Simulation summary

crystal & case & method & work function [eV] \\
\hline
CoGaGe & (110) film, film thickness ~10 Å, plane indexed on the ordered lattice & HSE06 & 4.71 \\